At the DFT-PBE level, C<sub>12</sub>Nb<sub>2</sub>Si<sub>9</sub>Ta (space group P31m) shows a ΔE<sub>f</sub> of -0.04 eV atom⁻¹. According to HSE06@PBE, a sheet of WMoS4 (space group Pmmn) (2 layers) has an electron affinity of 3.74 eV. According to DFT (r2SCAN), a neutral La vacancy in Li2LaAl (space group Fm-3m) (32-atom cell) has a mean density of states in a window of roughly ±0.4 eV centred on E<sub>F</sub> of 0.478 states/eV per atom. According to DFT-PBE, a (100) surface slab of IrSi<sub>2</sub>Ti (slab thickness of about 8 Å, indexed in the ordered cell, Ir atoms nearest the surface replaced with Co) has a mean density of states in a window of roughly ±0.2 eV centred on E<sub>F</sub> of 0.655 states/eV per atom. According to r2SCAN+D4, a sheet of BiSbTe3 (space group R3m) (1 layer) has a hole effective mass (harmonic mean over directions) of 0.389 m_0. At the DFT-PBE level, the Li<sub>i</sub><sup>0</sup> defect in α-Ga<sub>2</sub>O<sub>3</sub> (space group R-3c) (O-rich environment, 40 atoms per supercell) (remark: doubtful: it includes the strain energy of another functional's geometry) shows a formation enthalpy of 1.03 eV. According to rVV10, a sheet of Sn2PtS3Se3 (space group Cm) (1 layer) (remark: doubtful) has an ionization potential of 5.78 eV. At the DFT-PBEsol level, Fe5Co2MnPtNi (space group Pm) (remark: doubtful) shows a ΔE<sub>f</sub> of 0.03 eV atom⁻¹. According to HSEsol, Mo<sub>3</sub>S<sub>8</sub>W (space group Imm2) has a calculated largest energy gap near the Fermi level of 1.416 eV and a calculated HOMO-LUMO gap of 1.416 eV. At the r2SCAN+D3(BJ) level, the V<sub>Sn</sub><sup>0</sup> defect (4-fold site) in Ge<sub>3</sub>N<sub>8</sub>SiSn<sub>2</sub> (space group Cm) (simulation box of 28 atoms) shows a total magnetic moment per cell of 4 μB and a largest local magnetic moment (spin contribution) of 0.635 μB. According to DFT-PBEsol, the (010) surface plane of As<sub>2</sub>CrMn (space group Pmc2<sub>1</sub>) (film 6.1 angstroms in thickness) has a workfunction of 3.91 eV. According to DFT-PBE, the Co<sub>i</sub><sup>0</sup> defect in CoNiSi<sub>4</sub> (space group R-3m) (vs. pure elements, 24 atoms/cell) (remark: doubtful: it includes the strain energy of another functional's geometry) has a formation enthalpy of 0.39 eV. At the PET-OMat-S (machine-learned potential) level, the (100) surface of Au3Bi (space group Pmmn) (4.6 Å film) shows a specific surface energy of 0.66 J/m2. According to DFT-PBE, AsGa<sub>2</sub>P (space group C2/m) has a volume of 22.5 A^3/atom. At the DFT-PBE level, the In<sub>Ga</sub> defect in CuPt-ordered AlAs<sub>2</sub>Ga (site fraction 1/7) shows a ΔE<sub>sub</sub> of 0.31 eV. According to MACE-MPA-0 (machine-learned potential), the (11-20) surface plane of SSeTeZn<sub>3</sub> (space group P3m1) (film 6.0 angstroms in thickness) has a specific surface energy of 0.26 J/m2. At the revPBE level, InBTeF4 (space group F-43m) shows a mean density of states in a window of roughly ±0.4 eV centred on E<sub>F</sub> of 0.161 states/eV per atom. At the PET-OMat-S+D3(BJ) (machine-learned potential) level, S<sub>6</sub>Sn<sub>2</sub>Ti (space group C2/m) shows a shear modulus (VRH average) of 23.43 GPa, a Hill-averaged Young's modulus of 58.72 GPa and an isotropic Poisson ratio (VRH) of 0.253. At the rSCAN level, the (001) surface of K2MnF4 (space group I4/mmm) (19.7 Å film) shows a net spin moment of 0.71 μB/atom. According to hybrid DFT (HSE06), a 2D sheet of GaInTe<sub>2</sub> (space group Pm) (layer count 1) has an ionization potential of 5.80 eV. According to DFT-PBE, the (11-20) surface plane of gamma-CMo (space group P-6m2) (film 7.3 angstroms in thickness) has a workfunction of 4.23 eV. When CMo (phase not stated) is measured, the work function is 3.8 eV. At the r2SCAN+rVV10 level, the (0001) surface plane of O<sub>2</sub>Sn (space group P3<sub>2</sub>21) (film 8.4 angstroms in thickness) shows an electron affinity of 5.27 eV. Experiment gives O2Sn (P42/mnm) an electron affinity of 4.8 eV. At the DFT-PBE level, SnGe7 (space group P-43m) shows a mean density of states in a window of roughly ±0.4 eV centred on E<sub>F</sub> of 0.062 states/eV per atom. At the WC level, Hf<sub>4</sub>N<sub>6</sub>TiZr (space group C2/m) shows a volume of 11.3 A^3/atom.